Computed values

RbCeSe₂ (R-3m) / WC / net spin moment: 0.25 μB/atom
(010)-oriented BaMg₂S₃ surface (Immm), 12.9 Å thick layer / r2SCAN / valence band maximum below the vacuum level: 4.93 eV
(10-10)-oriented Hf₃IrAu₂Al₃ surface (P-62m), 5.8 Å thick layer / r2SCAN / average distance from each atom to its closest neighbor: 2.571 angstrom / geometric slab thickness excluding atomic radii: 4.406 angstrom / minimum nearest-neighbour distance: 2.520 angstrom
Ge₂Sb₄STe₇ (Pm), neutral Ge-on-Te antisite (Ge_Te) (site 6 of 7), 28-atom supercell / HSE06 / calculated widest gap in the density of states around E_F: 0.444 eV / calculated electronic gap between occupied and empty levels: 0.000 eV